{"compound": "In2Si2O7", "space_group": "C2/m", "method": "r²SCAN", "mean interatomic distance between silicon and its 5 nearest neighbouring atoms [angstrom]": 1.861}